{"compound": "hcp europium", "space_group": "P63/mmc, no. 194", "method": "r²SCAN", "⟨q_Bader⟩(Eu) [e]": 0.03}
{"compound": "monoclinic KPr(SeO4)2", "space_group": "P21/c, no. 14", "method": "r²SCAN", "⟨q_Bader⟩(K) [e]": 0.90, "⟨q_Bader⟩(Pr) [e]": 2.37, "⟨q_Bader⟩(Se) [e]": 2.97, "⟨q_Bader⟩(O) [e]": -1.15}
{"compound": "monoclinic UCr5P3", "space_group": "P21/m, no. 11", "method": "r²SCAN", "⟨q_Bader⟩(U) [e]": 1.45, "⟨q_Bader⟩(Cr) [e]": 0.65, "⟨q_Bader⟩(P) [e]": -1.56}
{"compound": "monoclinic Y6AsTe5", "space_group": "C2/m, no. 12", "method": "r²SCAN+rVV10", "⟨q_Bader⟩(Y) [e]": 1.65, "⟨q_Bader⟩(As) [e]": -2.27, "⟨q_Bader⟩(Te) [e]": -1.52}
{"compound": "kesterite Cu2BeSnSe4", "method": "r²SCAN", "⟨q_Bader⟩(Cu) [e]": 0.42, "⟨q_Bader⟩(Be) [e]": 1.63, "⟨q_Bader⟩(Sn) [e]": 1.23, "⟨q_Bader⟩(Se) [e]": -0.92}
{"compound": "tetragonal CrFe2Ir9", "space_group": "P4/mmm, no. 123", "method": "r²SCAN", "⟨q_Bader⟩(Cr) [e]": 1.16, "⟨q_Bader⟩(Fe) [e]": 0.90, "⟨q_Bader⟩(Ir) [e]": -0.33}
{"compound": "monoclinic SrNi2S4", "space_group": "P21/m, no. 11", "method": "r²SCAN", "⟨q_Bader⟩(Sr) [e]": 1.56, "⟨q_Bader⟩(Ni) [e]": 0.53, "⟨q_Bader⟩(S) [e]": -0.66}
{"compound": "GaSi2HS", "space_group": "R3m", "method": "r²SCAN+rVV10", "⟨q_Bader⟩(Ga) [e]": 0.91, "⟨q_Bader⟩(Si) [e]": 0.31, "⟨q_Bader⟩(H) [e]": -0.64, "⟨q_Bader⟩(S) [e]": -0.90}
{"compound": "VSb2", "space_group": "C2/m", "method": "r²SCAN", "⟨q_Bader⟩(V) [e]": 0.89, "⟨q_Bader⟩(Sb) [e]": -0.44}
{"compound": "La3Co4Ga4", "space_group": "I-43m", "method": "r²SCAN", "⟨q_Bader⟩(La) [e]": 1.32, "⟨q_Bader⟩(Co) [e]": -0.44, "⟨q_Bader⟩(Ga) [e]": -0.55}
{"compound": "tetragonal Zr2FeAg", "space_group": "P4/mmm, no. 123", "method": "r²SCAN", "⟨q_Bader⟩(Zr) [e]": 1.23, "⟨q_Bader⟩(Fe) [e]": -1.32, "⟨q_Bader⟩(Ag) [e]": -1.15}
{"compound": "SbI3Br2Cl6", "space_group": "P-1", "method": "r²SCAN+rVV10", "⟨q_Bader⟩(Sb) [e]": 2.34, "⟨q_Bader⟩(I) [e]": 0.35, "⟨q_Bader⟩(Br) [e]": -0.19, "⟨q_Bader⟩(Cl) [e]": -0.51}
{"compound": "tetragonal La2Ni4IrGe3", "space_group": "P-4m2, no. 115", "method": "r²SCAN", "⟨q_Bader⟩(La) [e]": 1.56, "⟨q_Bader⟩(Ni) [e]": -0.31, "⟨q_Bader⟩(Ir) [e]": -0.89, "⟨q_Bader⟩(Ge) [e]": -0.34}
{"compound": "CsGdMgS3", "space_group": "Cmcm", "method": "r²SCAN+rVV10", "⟨q_Bader⟩(Cs) [e]": 0.83, "⟨q_Bader⟩(Gd) [e]": 1.93, "⟨q_Bader⟩(Mg) [e]": 1.66, "⟨q_Bader⟩(S) [e]": -1.47}
{"compound": "monoclinic Sr2NiRhO5", "space_group": "Cc, no. 9", "method": "r²SCAN+U", "⟨q_Bader⟩(Sr) [e]": 1.59, "⟨q_Bader⟩(Ni) [e]": 1.27, "⟨q_Bader⟩(Rh) [e]": 1.45, "⟨q_Bader⟩(O) [e]": -1.18}
{"compound": "orthorhombic HfRuSn", "space_group": "Pnma, no. 62", "method": "r²SCAN", "⟨q_Bader⟩(Hf) [e]": 1.55, "⟨q_Bader⟩(Ru) [e]": -1.22, "⟨q_Bader⟩(Sn) [e]": -0.33}
{"compound": "tetragonal Sc2NiCu", "space_group": "P4/mmm, no. 123", "method": "r²SCAN", "⟨q_Bader⟩(Sc) [e]": 1.49, "⟨q_Bader⟩(Ni) [e]": -1.59, "⟨q_Bader⟩(Cu) [e]": -1.39}
{"compound": "orthorhombic Mo2CoNi", "space_group": "Pmmm, no. 47", "method": "r²SCAN", "⟨q_Bader⟩(Mo) [e]": 0.43, "⟨q_Bader⟩(Co) [e]": -0.35, "⟨q_Bader⟩(Ni) [e]": -0.50}
{"compound": "orthorhombic Ag4Au8In", "space_group": "Pmm2, no. 25", "method": "r²SCAN", "⟨q_Bader⟩(Ag) [e]": 0.21, "⟨q_Bader⟩(Au) [e]": -0.17, "⟨q_Bader⟩(In) [e]": 0.51}
{"compound": "orthorhombic SrMgSi", "space_group": "Pnma, no. 62", "method": "r²SCAN", "⟨q_Bader⟩(Sr) [e]": 1.31, "⟨q_Bader⟩(Mg) [e]": 1.45, "⟨q_Bader⟩(Si) [e]": -2.76}
{"compound": "orthorhombic Sr7SnN6", "space_group": "Pbcn, no. 60", "method": "r²SCAN", "⟨q_Bader⟩(Sr) [e]": 1.39, "⟨q_Bader⟩(Sn) [e]": 1.66, "⟨q_Bader⟩(N) [e]": -1.90}
{"compound": "monoclinic Rb2KRuO4", "space_group": "C2, no. 5", "method": "r²SCAN", "⟨q_Bader⟩(Rb) [e]": 0.85, "⟨q_Bader⟩(K) [e]": 0.84, "⟨q_Bader⟩(Ru) [e]": 1.79, "⟨q_Bader⟩(O) [e]": -1.08}
{"compound": "monoclinic Cs4CuAuAs2", "space_group": "C2/m, no. 12", "method": "r²SCAN+rVV10", "⟨q_Bader⟩(Cs) [e]": 0.70, "⟨q_Bader⟩(Cu) [e]": -0.09, "⟨q_Bader⟩(Au) [e]": -0.59, "⟨q_Bader⟩(As) [e]": -1.05}
{"compound": "trigonal AcZnSnH", "space_group": "P3m1, no. 156", "method": "r²SCAN", "⟨q_Bader⟩(Ac) [e]": 1.76, "⟨q_Bader⟩(Zn) [e]": -0.02, "⟨q_Bader⟩(Sn) [e]": -1.14, "⟨q_Bader⟩(H) [e]": -0.60}